Calculated properties

PBEsol+D3 predicts that CaPbF6 [R-3] (remark: doubtful: it relaxed to a cell whose proportions differ from the given one's by over 8%) has a theoretical band gap of 3.1 eV.
DFT-PBEsol predicts that In2Al5P3As4 [R3m] (ε_[0001] = -4.5%, uniaxial) has a volume of 23 Å³ per atom.
DFT-HSE06 predicts that Ni5Al3 [Cmmm] has a theoretical band gap of 0.0 eV.
DFT-r2SCAN predicts that Na2TlInF6 [R3] (shear strain of +3% between the [0001] and [11-20] directions) has a mean distance to the nearest neighbour of 2.173 Å, a shortest distance from In to its first shell of neighbours of 2.078 Å and a longest distance from In to its first shell of neighbours of 2.109 Å.
r2SCAN+D3(BJ) predicts that CdZn2Te3 [P31m] has a volume of 30 Å³ per atom.
DFT-PBEsol predicts that AgCu2SiS4 [I-42m] has a formation energy of -0.4 eV per atom.
GW (G0W0 from r2SCAN) gives AgHfNbO5 [C2/c] a theoretical smallest direct gap of 4.094 eV.
BEEF-vdW predicts that Mg2LaZnP3 [P63/mmc] has a volume of 23 Å³ per atom.
DFT-r2SCAN gives Sn3Si7 [R3m] a shear modulus (Hill average) of 47.97 GPa, a Young's modulus (Hill average) of 118.1 GPa, an elastic constant C11 of 140.8 GPa, an elastic constant C12 of 41.42 GPa, an elastic constant C13 of 33.54 GPa and an elastic constant C33 of 159.6 GPa.
Stillinger-Weber (force field) gives Hg5Se2Te3 [R3m] a volume of 31 Å³ per atom.
DFT-PBEsol gives Sn3N4 [R-3m] a volume of 13 Å³ per atom.
MACE-MPA-0+D3(BJ) (machine-learned potential) predicts that Cu2ZnBr4 [I-42m] (remark: without LO-TO splitting) has a highest zone-center phonon of 201 cm⁻¹.